compound; symmetry; system; theory; remark; ¹⁷O quadrupole coupling constant [MHz]; atomic spin population (Voronoi partitioning) [electrons]
baddeleyite-type hafnium(IV) oxide; -; tin-vacancy pair (Sn_Hf–V_O), charge +1, spin 1/2, on the O site with 3 Hf at a mean 2.08 Å, about C1 symmetry, nucleus: O with 3 Hf at 2.12 to 2.23 Å and 1 Sn at 2.27 Å, 2.27 Å from the atom with the most spin; r2SCAN on HSE06 geometries; this charge is never the stable one; -1.99; 0.053
alpha-quartz SiO2; P3221; F on O's site next to a vacancy of Si, charge -2, spin 1/2, about C1 symmetry, nucleus: O with 2 Si at 1.61 to 1.81 Å, part of the defect, 3.88 Å from the atom with the most spin; r2SCAN on HSE06 geometries; HSE06, which gave the structure, may spread the hole too far; -4.00; 0.000